First-principles data

| Compound | Symmetry | Case | Functional | Remark | Electronic DOS in a window of about ±0.4 eV centered on the Fermi energy [states/eV per atom] |
|---|---|---|---|---|---|
| NbWS$_2$Se$_2$ | Cm, #8 | Sb$_{\mathrm{S}}$ (next to 2 Nb and 1 W), 1 out of 12 | GFN1-xTB (tight binding) | doubtful: the average over energy may be far from the value at the Fermi level itself, and can even change the other way | 0.681 |